Relaxed structures from a DFT study of Bi at the Σ3 (111)[1-10] symmetric tilt grain boundary in bcc Mo

They can include metastable forms and reference structures, such as a clean host or a free molecule. Learned potentials proposed many of the starting structures, and made any amorphous part.

A periodic cell (1 Bi and 119 Mo atoms), relaxed in r2SCAN with the first 20 atoms held:
120
Lattice="8.9117 0 0 4.4559 7.7178 0 0 0 27.8113" pbc="T T T"
Mo 3.343 1.931 0.007
Mo 7.799 1.931 0.007
Mo 5.571 5.79 0.007
Mo 10.027 5.79 0.007
Mo 1.059 0.777 1.217
Mo 5.514 0.777 1.217
Mo 3.287 4.636 1.217
Mo 7.742 4.636 1.217
Mo 5.517 3.34 1.918
Mo 9.973 3.34 1.918
Mo 7.745 7.199 1.918
Mo 12.201 7.199 1.918
Mo 5.622 3.091 25.906
Mo 10.078 3.091 25.906
Mo 7.85 6.95 25.906
Mo 12.306 6.95 25.906
Mo 1.17 0.511 26.603
Mo 5.626 0.511 26.603
Mo 3.398 4.37 26.603
Mo 7.854 4.37 26.603
Mo 7.743 2.057 2.847
Mo 5.515 5.917 2.849
Mo 9.971 5.917 2.848
Mo 3.287 2.057 2.851
Mo 1.064 0.759 3.781
Mo 5.521 0.759 3.781
Mo 3.292 4.62 3.782
Mo 7.748 4.619 3.783
Mo 5.52 3.335 4.661
Mo 9.974 3.336 4.661
Mo 7.747 7.192 4.662
Mo 12.203 7.194 4.662
Mo 3.292 2.044 5.561
Mo 7.748 2.041 5.565
Mo 5.519 5.902 5.565
Mo 9.978 5.902 5.564
Mo 1.071 0.754 6.48
Mo 5.52 0.754 6.481
Mo 3.295 4.607 6.48
Mo 7.75 4.611 6.481
Mo 5.525 3.322 7.387
Mo 9.98 3.322 7.388
Mo 7.752 7.181 7.385
Mo 12.208 7.181 7.394
Mo 3.298 2.032 8.298
Mo 7.754 2.03 8.297
Mo 5.522 5.894 8.296
Mo 9.985 5.893 8.296
Mo 1.07 0.742 9.21
Mo 5.527 0.742 9.212
Mo 3.299 4.6 9.206
Mo 7.756 4.598 9.205
Mo 5.547 3.316 10.079
Mo 9.97 3.316 10.082
Mo 7.759 7.146 10.075
Mo 12.211 7.172 10.096
Mo 3.301 2.021 10.993
Mo 7.758 2.016 11.029
Mo 5.521 5.884 11.015
Mo 9.993 5.882 11.02
Mo 1.06 0.716 11.92
Mo 5.548 0.717 11.931
Mo 3.304 4.61 11.911
Mo 7.766 4.571 11.959
Mo 7.756 7.074 12.634
Mo 5.58 3.338 12.658
Mo 9.954 3.326 12.672
Mo 12.217 7.153 12.684
Bi 3.342 1.929 13.912
Mo 7.797 1.883 13.916
Mo 5.531 5.81 13.91
Mo 10.063 5.808 13.911
Mo 7.84 6.944 15.148
Mo 12.288 6.99 15.137
Mo 5.667 3.151 15.171
Mo 9.989 3.164 15.187
Mo 1.132 0.545 15.904
Mo 5.627 0.543 15.912
Mo 3.378 4.433 15.889
Mo 7.827 4.428 15.864
Mo 3.382 1.833 16.83
Mo 7.837 1.826 16.808
Mo 5.604 5.698 16.795
Mo 10.071 5.698 16.801
Mo 5.626 3.132 17.745
Mo 10.048 3.132 17.747
Mo 7.836 6.963 17.741
Mo 12.296 6.975 17.726
Mo 1.156 0.541 18.614
Mo 5.612 0.541 18.616
Mo 3.385 4.4 18.612
Mo 7.839 4.402 18.618
Mo 3.385 1.827 19.524
Mo 7.841 1.823 19.527
Mo 5.611 5.687 19.526
Mo 10.072 5.688 19.526
Mo 5.615 3.107 20.436
Mo 10.07 3.107 20.437
Mo 7.842 6.966 20.435
Mo 12.299 6.966 20.429
Mo 1.164 0.532 21.342
Mo 5.613 0.532 21.343
Mo 3.388 4.385 21.34
Mo 7.845 4.389 21.342
Mo 3.391 1.809 22.261
Mo 7.846 1.808 22.258
Mo 5.618 5.669 22.257
Mo 10.076 5.67 22.257
Mo 5.621 3.094 23.162
Mo 10.076 3.094 23.162
Mo 7.848 6.951 23.162
Mo 12.304 6.951 23.161
Mo 1.162 0.524 24.041
Mo 5.62 0.524 24.041
Mo 3.392 4.385 24.041
Mo 7.848 4.384 24.04
Mo 3.396 1.798 24.972
Mo 7.852 1.797 24.974
Mo 5.624 5.658 24.975
Mo 10.08 5.658 24.974

A periodic cell (1 Bi and 119 Mo atoms), relaxed in r2SCAN with the first 20 atoms held:
120
Lattice="8.9117 0 0 4.4559 7.7178 0 0 0 27.8113" pbc="T T T"
Mo 3.343 1.931 0.007
Mo 7.799 1.931 0.007
Mo 5.571 5.79 0.007
Mo 10.027 5.79 0.007
Mo 1.059 0.777 1.217
Mo 5.514 0.777 1.217
Mo 3.287 4.636 1.217
Mo 7.742 4.636 1.217
Mo 5.517 3.34 1.918
Mo 9.973 3.34 1.918
Mo 7.745 7.199 1.918
Mo 12.201 7.199 1.918
Mo 5.622 3.091 25.906
Mo 10.078 3.091 25.906
Mo 7.85 6.95 25.906
Mo 12.306 6.95 25.906
Mo 1.17 0.511 26.603
Mo 5.626 0.511 26.603
Mo 3.398 4.37 26.603
Mo 7.854 4.37 26.603
Mo 9.971 5.917 2.85
Mo 3.288 2.059 2.851
Mo 7.743 2.059 2.851
Mo 5.515 5.917 2.851
Mo 1.065 0.761 3.785
Mo 5.521 0.76 3.785
Mo 3.292 4.621 3.785
Mo 7.75 4.62 3.785
Mo 5.519 3.337 4.668
Mo 9.975 3.338 4.666
Mo 7.748 7.195 4.666
Mo 12.201 7.195 4.666
Mo 3.294 2.045 5.568
Mo 7.746 2.045 5.568
Mo 5.52 5.902 5.569
Mo 9.976 5.903 5.574
Mo 1.066 0.755 6.483
Mo 5.522 0.754 6.488
Mo 3.294 4.613 6.488
Mo 7.75 4.613 6.487
Mo 5.524 3.324 7.397
Mo 9.98 3.321 7.392
Mo 7.749 7.185 7.392
Mo 12.21 7.185 7.392
Mo 3.3 2.037 8.307
Mo 7.75 2.038 8.307
Mo 5.525 5.891 8.307
Mo 9.981 5.894 8.308
Mo 1.07 0.743 9.215
Mo 5.526 0.733 9.215
Mo 3.289 4.608 9.217
Mo 7.763 4.609 9.216
Mo 5.529 3.309 10.101
Mo 9.985 3.314 10.093
Mo 7.762 7.164 10.093
Mo 12.208 7.164 10.093
Mo 3.308 2.028 11.019
Mo 7.75 2.028 11.016
Mo 5.529 5.872 11.022
Mo 9.987 5.88 11.081
Mo 1.078 0.724 11.889
Mo 5.533 0.719 11.96
Mo 3.296 4.591 11.967
Mo 7.77 4.59 11.962
Mo 9.986 3.244 12.661
Mo 5.534 3.295 12.668
Mo 7.73 7.178 12.664
Mo 12.254 7.184 12.663
Mo 3.393 1.96 13.874
Mo 7.745 1.96 13.871
Mo 5.569 5.726 13.871
Mo 10.033 5.772 13.97
Mo 5.605 3.13 15.104
Mo 10.064 3.295 15.12
Mo 7.962 6.914 15.113
Mo 12.158 6.911 15.114
Bi 1.145 0.574 15.404
Mo 5.606 0.57 15.88
Mo 3.391 4.413 15.887
Mo 7.824 4.414 15.883
Mo 3.422 1.86 16.8
Mo 7.8 1.859 16.795
Mo 5.61 5.647 16.804
Mo 10.066 5.697 16.824
Mo 5.612 3.123 17.725
Mo 10.068 3.106 17.726
Mo 7.83 6.985 17.732
Mo 12.306 6.986 17.73
Mo 1.159 0.541 18.619
Mo 5.615 0.535 18.619
Mo 3.38 4.404 18.623
Mo 7.849 4.404 18.621
Mo 3.397 1.831 19.514
Mo 7.834 1.831 19.513
Mo 5.616 5.676 19.516
Mo 10.072 5.684 19.498
Mo 5.617 3.107 20.427
Mo 10.073 3.111 20.432
Mo 7.849 6.964 20.432
Mo 12.298 6.964 20.432
Mo 1.163 0.53 21.311
Mo 5.619 0.525 21.335
Mo 3.386 4.391 21.336
Mo 7.852 4.391 21.336
Mo 3.393 1.81 22.248
Mo 7.848 1.809 22.248
Mo 5.621 5.669 22.25
Mo 10.076 5.669 22.253
Mo 10.078 3.086 23.15
Mo 7.845 6.955 23.15
Mo 12.312 6.956 23.149
Mo 5.622 3.093 23.154
Mo 1.165 0.525 24.044
Mo 5.621 0.525 24.04
Mo 3.393 4.384 24.041
Mo 7.85 4.383 24.04
Mo 3.398 1.799 24.971
Mo 7.852 1.799 24.97
Mo 5.625 5.656 24.971
Mo 10.081 5.656 24.964

A periodic cell (1 Bi and 119 Mo atoms), relaxed in r2SCAN with the first 20 atoms held:
120
Lattice="8.9117 0 0 4.4559 7.7178 0 0 0 27.8113" pbc="T T T"
Mo 3.343 1.931 0.007
Mo 7.799 1.931 0.007
Mo 5.571 5.79 0.007
Mo 10.027 5.79 0.007
Mo 1.059 0.777 1.217
Mo 5.514 0.777 1.217
Mo 3.287 4.636 1.217
Mo 7.742 4.636 1.217
Mo 5.517 3.34 1.918
Mo 9.973 3.34 1.918
Mo 7.745 7.199 1.918
Mo 12.201 7.199 1.918
Mo 5.622 3.091 25.906
Mo 10.078 3.091 25.906
Mo 7.85 6.95 25.906
Mo 12.306 6.95 25.906
Mo 1.17 0.511 26.603
Mo 5.626 0.511 26.603
Mo 3.398 4.37 26.603
Mo 7.854 4.37 26.603
Mo 3.288 2.059 2.852
Mo 7.741 2.06 2.852
Mo 5.515 5.917 2.852
Mo 9.97 5.918 2.859
Mo 1.064 0.763 3.779
Mo 5.52 0.762 3.783
Mo 3.291 4.622 3.783
Mo 7.748 4.622 3.782
Mo 5.518 3.339 4.669
Mo 9.974 3.332 4.672
Mo 7.74 7.201 4.673
Mo 12.207 7.201 4.673
Mo 3.291 2.047 5.574
Mo 7.746 2.047 5.574
Mo 5.518 5.906 5.573
Mo 9.975 5.906 5.569
Mo 1.064 0.758 6.511
Mo 5.521 0.752 6.486
Mo 3.287 4.619 6.488
Mo 7.753 4.619 6.487
Mo 5.522 3.327 7.396
Mo 9.978 3.332 7.39
Mo 7.753 7.184 7.391
Mo 12.203 7.184 7.391
Mo 3.304 2.043 8.308
Mo 7.742 2.043 8.306
Mo 5.523 5.887 8.31
Mo 9.978 5.899 8.326
Mo 1.068 0.745 9.204
Mo 5.524 0.739 9.201
Mo 3.29 4.609 9.204
Mo 7.758 4.609 9.202
Mo 5.527 3.312 10.098
Mo 9.982 3.303 10.091
Mo 7.74 7.178 10.096
Mo 12.224 7.176 10.095
Mo 3.338 2.047 11.022
Mo 7.715 2.048 11.019
Mo 5.527 5.838 11.03
Mo 9.983 5.88 11.001
Mo 5.533 0.739 11.933
Mo 3.311 4.58 11.944
Mo 7.749 4.578 11.942
Bi 1.081 0.713 12.418
Mo 5.53 3.296 12.718
Mo 9.986 3.447 12.711
Mo 7.9 7.08 12.703
Mo 12.077 7.082 12.708
Mo 10.017 5.804 13.856
Mo 3.39 1.957 13.951
Mo 7.742 1.959 13.953
Mo 5.568 5.724 13.955
Mo 5.603 3.131 15.154
Mo 10.062 3.093 15.159
Mo 7.784 7.011 15.16
Mo 12.333 7.007 15.16
Mo 5.605 0.545 15.855
Mo 1.149 0.559 15.934
Mo 3.371 4.418 15.865
Mo 7.841 4.419 15.861
Mo 10.065 5.697 16.742
Mo 3.389 1.839 16.804
Mo 7.829 1.839 16.802
Mo 5.61 5.684 16.806
Mo 5.609 3.119 17.722
Mo 10.065 3.127 17.73
Mo 7.842 6.977 17.73
Mo 12.289 6.978 17.731
Mo 1.157 0.54 18.608
Mo 5.613 0.53 18.605
Mo 3.375 4.404 18.608
Mo 7.851 4.404 18.607
Mo 3.389 1.827 19.515
Mo 7.839 1.827 19.516
Mo 5.614 5.681 19.516
Mo 10.07 5.684 19.514
Mo 5.616 3.106 20.426
Mo 10.071 3.102 20.431
Mo 7.841 6.967 20.43
Mo 12.302 6.967 20.43
Mo 1.162 0.529 21.339
Mo 5.617 0.529 21.334
Mo 3.39 4.388 21.335
Mo 7.846 4.388 21.335
Mo 10.076 5.667 22.249
Mo 3.394 1.809 22.254
Mo 7.845 1.809 22.254
Mo 5.62 5.665 22.254
Mo 5.622 3.092 23.155
Mo 10.077 3.094 23.156
Mo 7.85 6.951 23.157
Mo 12.304 6.951 23.157
Mo 1.164 0.525 24.037
Mo 5.621 0.523 24.038
Mo 3.391 4.384 24.038
Mo 7.849 4.384 24.038
Mo 3.397 1.798 24.972
Mo 7.852 1.798 24.972
Mo 5.625 5.656 24.971
Mo 10.08 5.657 24.973

A periodic cell (1 Bi and 119 Mo atoms), relaxed in r2SCAN with the first 20 atoms held:
120
Lattice="8.9117 0 0 4.4559 7.7178 0 0 0 27.8113" pbc="T T T"
Mo 3.343 1.931 0.007
Mo 7.799 1.931 0.007
Mo 5.571 5.79 0.007
Mo 10.027 5.79 0.007
Mo 1.059 0.777 1.217
Mo 5.514 0.777 1.217
Mo 3.287 4.636 1.217
Mo 7.742 4.636 1.217
Mo 5.517 3.34 1.918
Mo 9.973 3.34 1.918
Mo 7.745 7.199 1.918
Mo 12.201 7.199 1.918
Mo 5.622 3.091 25.906
Mo 10.078 3.091 25.906
Mo 7.85 6.95 25.906
Mo 12.306 6.95 25.906
Mo 1.17 0.511 26.603
Mo 5.626 0.511 26.603
Mo 3.398 4.37 26.603
Mo 7.854 4.37 26.603
Mo 3.284 2.061 2.846
Mo 7.739 2.061 2.846
Mo 5.512 5.92 2.846
Mo 9.968 5.92 2.846
Mo 1.059 0.766 3.78
Mo 5.514 0.766 3.78
Mo 3.286 4.625 3.78
Mo 7.743 4.625 3.781
Mo 5.511 3.345 4.662
Mo 9.966 3.344 4.659
Mo 7.739 7.202 4.659
Mo 12.195 7.203 4.659
Mo 3.28 2.052 5.561
Mo 7.74 2.052 5.561
Mo 5.51 5.915 5.561
Mo 9.966 5.913 5.564
Mo 1.054 0.766 6.477
Mo 5.51 0.765 6.477
Mo 3.281 4.625 6.477
Mo 7.739 4.625 6.477
Mo 5.51 3.337 7.378
Mo 9.965 3.338 7.384
Mo 7.738 7.197 7.385
Mo 12.193 7.198 7.385
Mo 3.281 2.051 8.298
Mo 7.737 2.051 8.299
Mo 5.508 5.911 8.297
Mo 9.965 5.909 8.301
Mo 1.053 0.761 9.197
Mo 5.508 0.759 9.204
Mo 3.278 4.622 9.202
Mo 7.738 4.623 9.202
Mo 5.509 3.331 10.051
Mo 9.966 3.327 10.084
Mo 7.739 7.184 10.082
Mo 12.193 7.184 10.084
Mo 3.279 2.043 11.009
Mo 7.736 2.044 11.009
Mo 5.509 5.909 11.009
Mo 9.964 5.906 11.039
Mo 1.06 0.743 11.916
Mo 5.51 0.734 11.925
Mo 3.268 4.615 11.944
Mo 7.754 4.616 11.937
Mo 5.506 3.338 12.572
Mo 9.964 3.301 12.671
Mo 7.726 7.191 12.689
Mo 12.209 7.193 12.683
Mo 3.261 1.907 13.832
Mo 7.85 1.899 13.821
Mo 5.549 5.86 13.832
Mo 10.01 5.787 13.912
Bi 5.592 3.116 15.14
Mo 10.055 3.139 15.124
Mo 7.849 6.955 15.138
Mo 12.259 6.956 15.134
Mo 1.142 0.546 15.806
Mo 5.602 0.439 15.931
Mo 7.916 4.444 15.92
Mo 3.278 4.45 15.914
Mo 3.365 1.815 16.783
Mo 7.839 1.815 16.781
Mo 5.602 5.691 16.784
Mo 10.056 5.679 16.834
Mo 10.059 3.084 17.738
Mo 7.804 6.981 17.741
Mo 12.312 6.981 17.74
Mo 5.604 3.107 17.853
Mo 1.149 0.533 18.584
Mo 5.606 0.516 18.629
Mo 3.364 4.395 18.626
Mo 7.847 4.395 18.629
Mo 3.373 1.813 19.533
Mo 7.841 1.814 19.533
Mo 5.607 5.683 19.532
Mo 10.063 5.676 19.524
Mo 10.066 3.093 20.436
Mo 7.829 6.963 20.435
Mo 12.3 6.962 20.435
Mo 5.609 3.099 20.457
Mo 1.155 0.523 21.345
Mo 3.382 4.384 21.349
Mo 7.84 4.383 21.35
Mo 5.612 0.524 21.351
Mo 3.389 1.807 22.26
Mo 7.84 1.807 22.259
Mo 5.614 5.661 22.26
Mo 10.071 5.664 22.258
Mo 5.617 3.09 23.176
Mo 10.073 3.088 23.166
Mo 7.844 6.949 23.165
Mo 12.302 6.949 23.165
Mo 1.161 0.522 24.041
Mo 5.618 0.52 24.043
Mo 3.388 4.382 24.043
Mo 7.847 4.382 24.043
Mo 3.393 1.794 24.982
Mo 7.853 1.795 24.982
Mo 5.623 5.658 24.98
Mo 10.078 5.655 24.978

A periodic cell (1 Bi and 119 Mo atoms), relaxed in r2SCAN with the first 20 atoms held:
120
Lattice="8.9117 0 0 4.4559 7.7178 0 0 0 27.8113" pbc="T T T"
Mo 3.343 1.931 0.007
Mo 7.799 1.931 0.007
Mo 5.571 5.79 0.007
Mo 10.027 5.79 0.007
Mo 1.059 0.777 1.217
Mo 5.514 0.777 1.217
Mo 3.287 4.636 1.217
Mo 7.742 4.636 1.217
Mo 5.517 3.34 1.918
Mo 9.973 3.34 1.918
Mo 7.745 7.199 1.918
Mo 12.201 7.199 1.918
Mo 5.622 3.091 25.906
Mo 10.078 3.091 25.906
Mo 7.85 6.95 25.906
Mo 12.306 6.95 25.906
Mo 1.17 0.511 26.603
Mo 5.626 0.511 26.603
Mo 3.398 4.37 26.603
Mo 7.854 4.37 26.603
Mo 3.281 2.059 2.841
Mo 7.742 2.058 2.84
Mo 5.511 5.921 2.842
Mo 9.968 5.918 2.845
Mo 1.059 0.763 3.781
Mo 5.515 0.761 3.779
Mo 3.285 4.623 3.78
Mo 7.744 4.623 3.779
Mo 5.511 3.339 4.646
Mo 9.967 3.339 4.657
Mo 7.737 7.199 4.657
Mo 12.196 7.199 4.657
Mo 3.284 2.05 5.563
Mo 7.735 2.051 5.561
Mo 5.51 5.905 5.563
Mo 9.966 5.908 5.564
Mo 1.054 0.76 6.478
Mo 5.51 0.759 6.473
Mo 3.282 4.618 6.472
Mo 7.738 4.619 6.472
Mo 5.51 3.33 7.365
Mo 9.965 3.322 7.386
Mo 7.732 7.194 7.387
Mo 12.199 7.195 7.386
Mo 3.275 2.038 8.29
Mo 7.743 2.038 8.291
Mo 5.509 5.908 8.288
Mo 9.965 5.901 8.298
Mo 5.508 0.738 9.198
Mo 1.053 0.75 9.239
Mo 3.268 4.62 9.193
Mo 7.748 4.62 9.195
Mo 5.51 3.321 9.97
Mo 9.965 3.289 10.082
Mo 7.715 7.191 10.083
Mo 12.218 7.192 10.082
Mo 3.272 2.029 11.04
Mo 7.747 2.027 11.039
Mo 5.509 5.904 11.043
Mo 9.965 5.889 10.988
Mo 5.509 0.632 11.906
Mo 3.2 4.651 11.891
Mo 7.823 4.654 11.9
Mo 1.057 0.737 12.017
Bi 5.512 3.303 12.683
Mo 9.967 3.341 12.683
Mo 7.763 7.157 12.695
Mo 12.17 7.156 12.691
Mo 10.008 5.787 13.912
Mo 3.276 1.881 13.993
Mo 7.838 1.884 13.992
Mo 5.558 5.858 14.008
Mo 10.056 3.093 15.133
Mo 7.804 6.974 15.147
Mo 12.303 6.972 15.143
Mo 5.605 3.094 15.252
Mo 1.141 0.546 15.909
Mo 5.598 0.52 15.878
Mo 3.356 4.403 15.898
Mo 7.842 4.403 15.89
Mo 3.372 1.814 16.814
Mo 7.835 1.813 16.814
Mo 5.603 5.673 16.814
Mo 10.059 5.674 16.784
Mo 10.058 3.107 17.742
Mo 7.831 6.964 17.739
Mo 12.285 6.965 17.74
Mo 5.604 3.102 17.773
Mo 1.151 0.526 18.626
Mo 5.607 0.522 18.621
Mo 3.376 4.385 18.62
Mo 7.837 4.385 18.62
Mo 3.38 1.812 19.525
Mo 7.836 1.812 19.525
Mo 5.608 5.672 19.524
Mo 10.063 5.673 19.522
Mo 5.61 3.096 20.445
Mo 10.066 3.096 20.438
Mo 7.838 6.954 20.438
Mo 12.294 6.954 20.438
Mo 1.156 0.52 21.346
Mo 5.612 0.519 21.345
Mo 3.383 4.379 21.346
Mo 7.841 4.379 21.345
Mo 3.385 1.8 22.261
Mo 7.845 1.8 22.261
Mo 5.615 5.663 22.262
Mo 10.071 5.66 22.259
Mo 5.618 3.087 23.162
Mo 10.074 3.087 23.165
Mo 7.846 6.945 23.163
Mo 12.301 6.945 23.164
Mo 1.162 0.52 24.043
Mo 5.618 0.52 24.043
Mo 3.39 4.38 24.042
Mo 7.846 4.379 24.043
Mo 3.395 1.795 24.977
Mo 7.851 1.795 24.977
Mo 5.623 5.654 24.977
Mo 10.078 5.655 24.977

A periodic cell (1 Bi and 120 Mo atoms), relaxed in r2SCAN with the first 20 atoms held:
121
Lattice="8.9117 0 0 4.4559 7.7178 0 0 0 27.8113" pbc="T T T"
Mo 3.343 1.931 0.007
Mo 7.799 1.931 0.007
Mo 5.571 5.79 0.007
Mo 10.027 5.79 0.007
Mo 1.059 0.777 1.217
Mo 5.514 0.777 1.217
Mo 3.287 4.636 1.217
Mo 7.742 4.636 1.217
Mo 5.517 3.34 1.918
Mo 9.973 3.34 1.918
Mo 7.745 7.199 1.918
Mo 12.201 7.199 1.918
Mo 5.622 3.091 25.906
Mo 10.078 3.091 25.906
Mo 7.85 6.95 25.906
Mo 12.306 6.95 25.906
Mo 1.17 0.511 26.603
Mo 5.626 0.511 26.603
Mo 3.398 4.37 26.603
Mo 7.854 4.37 26.603
Mo 3.289 2.058 2.835
Mo 7.746 2.058 2.832
Mo 5.517 5.918 2.832
Mo 9.973 5.916 2.832
Mo 1.068 0.761 3.763
Mo 5.526 0.761 3.758
Mo 3.297 4.621 3.764
Mo 7.753 4.62 3.763
Mo 5.525 3.34 4.633
Mo 9.98 3.337 4.633
Mo 7.752 7.194 4.633
Mo 12.209 7.195 4.633
Mo 3.3 2.046 5.529
Mo 7.757 2.044 5.532
Mo 5.528 5.904 5.529
Mo 9.985 5.902 5.531
Mo 1.08 0.758 6.443
Mo 5.529 0.757 6.428
Mo 3.302 4.61 6.444
Mo 7.761 4.613 6.444
Mo 5.536 3.335 7.338
Mo 9.992 3.324 7.347
Mo 7.755 7.179 7.336
Mo 12.229 7.177 7.34
Mo 7.776 2.036 8.239
Mo 5.538 5.894 8.242
Mo 9.997 5.887 8.242
Mo 3.303 2.04 8.251
Mo 5.543 0.746 9.06
Mo 1.088 0.738 9.162
Mo 3.317 4.603 9.162
Mo 7.768 4.604 9.158
Mo 5.56 3.335 10.023
Mo 9.983 3.32 10.039
Mo 7.762 7.147 10.023
Mo 12.251 7.157 10.027
Mo 3.295 2.037 10.917
Mo 7.805 2.031 10.934
Mo 10.007 5.857 10.939
Mo 5.546 5.88 10.967
Mo 5.581 0.731 11.566
Mo 1.075 0.713 11.885
Mo 3.32 4.608 11.883
Mo 7.759 4.589 11.94
Mo 5.58 3.331 12.63
Mo 9.928 3.338 12.63
Mo 7.748 7.099 12.614
Mo 12.268 7.131 12.641
Mo 5.522 0.661 13.911
Mo 7.83 1.915 13.922
Bi 3.149 2.052 13.897
Mo 5.52 5.813 13.911
Mo 10.058 5.76 13.946
Mo 5.606 3.2 15.203
Mo 9.93 3.197 15.216
Mo 7.782 6.955 15.183
Mo 12.276 6.995 15.165
Mo 1.11 0.549 15.94
Mo 3.36 4.448 15.939
Mo 7.781 4.447 15.897
Mo 5.619 0.525 16.247
Mo 3.339 1.849 16.894
Mo 7.837 1.848 16.894
Mo 5.582 5.705 16.855
Mo 10.05 5.672 16.895
Mo 5.607 3.141 17.801
Mo 10.031 3.134 17.791
Mo 7.811 6.964 17.8
Mo 12.303 6.969 17.796
Mo 1.144 0.543 18.66
Mo 3.373 4.402 18.661
Mo 7.819 4.407 18.669
Mo 5.599 0.541 18.762
Mo 3.365 1.833 19.569
Mo 7.836 1.829 19.584
Mo 5.6 5.688 19.581
Mo 10.061 5.679 19.585
Mo 5.605 3.118 20.486
Mo 10.061 3.108 20.478
Mo 7.824 6.961 20.486
Mo 12.3 6.961 20.483
Mo 1.155 0.535 21.379
Mo 5.606 0.532 21.393
Mo 3.38 4.386 21.379
Mo 7.837 4.39 21.38
Mo 3.385 1.809 22.293
Mo 7.841 1.809 22.291
Mo 5.612 5.67 22.294
Mo 10.07 5.668 22.292
Mo 5.616 3.095 23.19
Mo 10.072 3.094 23.19
Mo 7.843 6.95 23.19
Mo 12.3 6.952 23.191
Mo 1.16 0.524 24.059
Mo 5.617 0.524 24.064
Mo 3.389 4.383 24.059
Mo 7.845 4.383 24.06
Mo 3.394 1.798 24.988
Mo 7.851 1.798 24.99
Mo 5.622 5.658 24.991
Mo 10.078 5.657 24.991

A slab (1 Bi and 120 Mo atoms), relaxed in r2SCAN with the first 20 atoms held:
121
Lattice="8.9117 0 0 4.4559 7.7178 0 0 0 39.11" pbc="T T F"
Mo 5.629 3.098 18.113
Mo 10.085 3.098 18.113
Mo 7.857 6.957 18.113
Mo 12.313 6.957 18.113
Mo 1.177 0.522 18.783
Mo 5.633 0.522 18.783
Mo 3.405 4.381 18.783
Mo 7.861 4.381 18.783
Mo 3.335 1.945 20.019
Mo 7.791 1.945 20.019
Mo 5.563 5.804 20.019
Mo 10.019 5.804 20.019
Mo 1.04 0.786 21.205
Mo 5.496 0.786 21.205
Mo 3.268 4.644 21.205
Mo 7.724 4.644 21.205
Mo 5.498 3.351 21.928
Mo 9.954 3.351 21.928
Mo 7.726 7.21 21.928
Mo 12.182 7.21 21.928
Mo 3.402 1.787 6.5
Mo 7.858 1.787 6.5
Mo 5.63 5.646 6.5
Mo 10.086 5.646 6.5
Mo 5.63 3.078 7.221
Mo 10.086 3.078 7.221
Mo 7.858 6.937 7.221
Mo 12.314 6.937 7.221
Mo 1.175 0.504 7.93
Mo 5.631 0.504 7.93
Mo 3.403 4.363 7.93
Mo 7.858 4.363 7.931
Mo 3.403 1.793 8.951
Mo 7.859 1.793 8.951
Mo 5.631 5.652 8.951
Mo 10.087 5.652 8.951
Mo 5.631 3.08 9.84
Mo 10.087 3.08 9.84
Mo 7.859 6.939 9.84
Mo 12.315 6.938 9.84
Mo 1.176 0.509 10.787
Mo 5.631 0.509 10.787
Mo 3.404 4.368 10.787
Mo 7.859 4.368 10.787
Mo 3.404 1.797 11.689
Mo 7.86 1.797 11.689
Mo 5.632 5.656 11.689
Mo 10.088 5.656 11.689
Mo 5.632 3.082 12.614
Mo 10.088 3.082 12.614
Mo 7.86 6.941 12.614
Mo 12.316 6.941 12.613
Mo 1.177 0.51 13.509
Mo 5.633 0.51 13.509
Mo 3.405 4.369 13.509
Mo 7.861 4.369 13.509
Mo 3.405 1.796 14.419
Mo 7.861 1.796 14.419
Mo 5.633 5.655 14.419
Mo 10.089 5.655 14.419
Mo 5.634 3.085 15.319
Mo 10.09 3.085 15.319
Mo 7.862 6.944 15.319
Mo 12.318 6.944 15.319
Mo 1.175 0.521 16.22
Mo 5.631 0.521 16.22
Mo 3.403 4.38 16.22
Mo 7.859 4.38 16.219
Mo 3.407 1.8 17.152
Mo 7.862 1.8 17.152
Mo 5.635 5.659 17.152
Mo 10.09 5.659 17.152
Mo 3.266 2.072 22.866
Mo 7.722 2.073 22.865
Mo 5.494 5.931 22.865
Mo 9.949 5.931 22.865
Mo 1.041 0.779 23.797
Mo 5.498 0.779 23.797
Mo 3.269 4.64 23.797
Mo 7.725 4.639 23.795
Mo 5.494 3.357 24.683
Mo 9.949 3.357 24.683
Mo 7.721 7.214 24.683
Mo 12.177 7.215 24.684
Mo 3.266 2.068 25.578
Mo 7.721 2.069 25.585
Mo 5.494 5.926 25.585
Mo 9.949 5.926 25.585
Mo 1.035 0.778 26.496
Mo 5.497 0.778 26.495
Mo 3.266 4.643 26.496
Mo 7.722 4.638 26.495
Mo 5.491 3.35 27.41
Mo 9.954 3.35 27.41
Mo 7.722 7.216 27.41
Mo 12.178 7.212 27.414
Mo 3.266 2.066 28.305
Mo 7.722 2.062 28.327
Mo 5.49 5.928 28.327
Mo 9.954 5.928 28.327
Mo 7.722 4.636 29.24
Mo 1.032 0.773 29.26
Mo 5.5 0.773 29.259
Mo 3.266 4.643 29.26
Mo 5.497 3.352 30.141
Mo 9.946 3.352 30.141
Mo 7.722 7.204 30.141
Mo 12.178 7.208 30.188
Mo 3.267 2.061 31.024
Mo 7.722 2.062 31.151
Mo 5.492 5.918 31.15
Mo 9.952 5.918 31.15
Mo 1.045 0.779 31.925
Mo 5.488 0.779 31.925
Mo 3.266 4.626 31.928
Mo 7.722 4.635 31.856
Mo 5.538 3.369 32.617
Mo 9.906 3.369 32.616
Mo 7.722 7.154 32.615
Mo 12.178 7.205 32.643
Bi 3.265 2.063 34.015
